crystal, case, theory, remark, result
reaction PhEt* + O* → cyclo[C(CHCH3)CHCHCHCHCH]* + OH* on Ru(10-11), PhEt: ethylbenzene, rev-vdW-DF2, -, r(C···H) of the scissile bond in the transition structure 1.48 Å; TS H···O distance (bond formation) 1.28 Å; magnitude of the imaginary frequency at the transition state in the rigid-slab approximation 1455 cm⁻¹; net QTAIM charge on the adsorbate in the transition state -1.17 e; zero-point vibrational energy correction to the forward reaction barrier -0.15 eV
a Ge dangling bond (backed by three O) near the interface of GeO2 on Ge(001), "3.7 Å into the amorphous GeO2 from interface 2, total charge 0, reaction: Ge-H → bare Ge + H on a nearby anion", HISS + transition-state theory with a kT/h prefactor, one path at one site in one model; not checked against measurements, log10(k_f/s⁻¹) with zero-point energy correction at 125 °C -3.4; log10(k_f/s⁻¹) with zero-point energy correction at 400 °C 3.5
a-Al2O3 functionalized with OH at 7.2 groups/nm², "surface O atom (bonded to H, and to Si of the adsorbate; donating an H bond to O; 1.1 Å below the adsorbate-free surface's top heavy atom) beside reacted SiHCl3 (split into Cl2H2OSi (with OH from the slab, with no bond to the surface) and Cl (on Al)), surface concentration Γ = 0.90 nm⁻²", r2SCAN on r2SCAN+rVV10 geometries, "one small patch, and a learned potential made the glass; the surface is metastable, as it has a lower form; other products may be lower", net Bader charge of the oxygen atom in the ground state -1.49 e; Bader charge of O with the core hole (hole charge included) -0.89 e
antipolar Pbca-ZrO2 with 6.25% of the host cations replaced by indium and 6.25% by niobium, "no applied stress, one SQS realization with cell contents Zr28In2Nb2O64", r2SCAN+rVV10, not checked against measurements, shortest axis of the pseudocubic unit cell 5.025 Å; intermediate edge length of the pseudocubic cell 5.080 Å; largest pseudocubic lattice parameter 5.253 Å